Li on the Zn site (Li$_\text{Zn}$) in Cd$_2$ZnSe$_3$ (space group Imm2) (at the defect's most favorable μ limit) was studied in r²SCAN+rVV10 with HSE06 band edges (remark: further charges may be stable), where its formation energy (charge +1, Fermi level at VBM) equals 1.39 eV, its formation energy (charge 0, Fermi level at VBM) equals 1.01 eV and its formation energy (charge -1, Fermi level at VBM) equals 1.12 eV.
Within r2SCAN meta-GGA, HfZrAu$_2$ (space group P4mm) is found to have a density of states at the Fermi level with spin-orbit coupling of 0.52 per eV per atom.
Within r²SCAN with HSE06 band edges, a Se-on-In antisite defect (Se$_\text{In}$) in α-CuInSe$_2$ is found to have a no. of unpaired e⁻ (charge +1) of 0.00, a no. of unpaired e⁻ (charge 0) of 1 and a no. of unpaired e⁻ (charge -1) of 0.00.
An Al self-interstitial (Al$_\text{i}$) in MgAl$_2$Se$_4$ (space group R$\bar{3}$m) was studied in r²SCAN+rVV10 with HSE06 band edges (remark: further charges may be stable), where its emission FWHM at 300 K for electron capture in charge state +2 equals 0.47 eV.
Zn on the Sc site (Zn$_\text{Sc}$) in spinel MgSc$_2$Se$_4$ was studied in r²SCAN with HSE06 band edges (remark: further charges may be stable), where its emission FWHM at 300 K for electron capture in charge state 0 equals 0.38 eV.
Al on Sn's site next to N on O's site in rutile SnO2 (space group P42/mnm) was studied in HSE06 hybrid DFT (remark: Al_Sn–N_O(+3) has rearranged away from the named sites), where its total spin moment for q = +3 equals 1 μB.
Within r2SCAN meta-GGA, a random alloy of GaP0.745As0.255 (space group F-43m) is found to have an energy of mixing of 4.6 meV/atom, a regular-solution coefficient of the mixing energy of 0.049 eV per shared site, a density of 4.46 g/cm3 and a departure of the cell volume from Vegard's law (positive if larger) of -0.1 %.
F on C's site in 3C-SiC (space group F-43m) was studied in DD-RSH-CAM (remark: further charges may be stable), where its (+3/+2) CTL above the VBM equals 1.14 eV, its (+3/+2) CTL below the CBM equals 1.31 eV, its (+2/+1) CTL above the VBM equals 1.61 eV, its (+2/+1) CTL below the CBM equals 0.85 eV and its (+1/0) CTL below the CBM equals 0.04 eV.